Simulation summary

## rhombohedral Al$_{11}$NaO$_{17}$ (R3m)
r2SCAN meta-GGA results
effective hole mass parallel to the ab plane: 17 m_e
effective hole mass along the crystallographic c axis: 24 m_e

## orthorhombic RhPt$_{2}$CuO$_{6}$ (Cmmm)
r2SCAN meta-GGA results
elastic stiffness C11: 318 GPa
elastic stiffness C12: 157 GPa
elastic stiffness C13: 126 GPa
elastic stiffness C22: 363 GPa
elastic stiffness C23: 163 GPa
elastic stiffness C33: 335 GPa

## orthorhombic TcLi$_{3}$H$_{6}$ (Pnnm)
r2SCAN meta-GGA results
ω$_{p}$: 1.27 eV
square root of the mean-square Fermi velocity: 1.82 ×10⁵ m/s
figure of merit ρ$_{0λ}$: 79.3 ×10⁻¹⁶ Ω m²
smallest principal plasma frequency: 0.59 eV
ω$_{p}$,max: 2.00 eV
resistivity × MFP along the best axis: 31.0 ×10⁻¹⁶ Ω m²

## tetragonal Zn$_{4}$CaGe$_{3}$ (P4/mmm)
r2SCAN meta-GGA results
average volume per atom: 19 A^3/atom

## tetragonal AuAgFr$_{2}$Cl$_{6}$ (I4/mmm)
HSE06 hybrid DFT results
theoretical energy gap: 1.1 eV

## orthorhombic PuNaCs$_{2}$Br$_{5}$ (Cmc2$_{1}$)
r²SCAN+U results
electric field gradient V$_{zz}$ at Na: 0.82 ×10²¹ V/m²
sodium electric field gradient (EFG) asymmetry parameter: 0.61
absolute value of eQV_zz/h at the sodium nucleus: 2.06 MHz
highest NQR transition frequency for Na: 1.09 MHz

## rhombohedral La$_{2}$AsSe (R$\bar{3}$m)
r²SCAN+rVV10 results
average QTAIM atomic volume of La: 23.2 Å³
average QTAIM atomic volume of As: 34.7 Å³
average QTAIM atomic volume of Se: 34.0 Å³

## orthorhombic Ga$_{2}$Sr$_{5}$ (Ibam)
r2SCAN meta-GGA results
interband ε$_{2}$ at 0.5 eV: 30
interband ε$_{2}$ at 0.75 eV: 33
interband ε$_{2}$ at 1 eV: 28
interband ε$_{2}$ at 1.25 eV: 24
interband ε$_{2}$ at 1.5 eV: 27
interband ε$_{2}$ at 2 eV: 16